## SiO2 (Pna21), (010) surface, 14.1 Å film
HSE06@PBE results
EA: 3.72 eV
observed: SiO2 (amorphous): electron affinity 0.9 eV (300 K, approximate)

## (11$\bar{2}$0) trigonal GaCuSSe surface (P3m1), 3.9 Å film
DFT-PBEsol results
EA: 3.69 eV